Computed values

Si-site B at the symmetric tilt grain boundary with (114) boundary plane and [1-10] tilt axis in C11b WSi2, one solute atom per 0.82 nm²
functional: RPBE
remark: not checked against measurements
segregation energy from a substitutional site in bulk WSi2 (negative if bound) (most stable site): -1.17 eV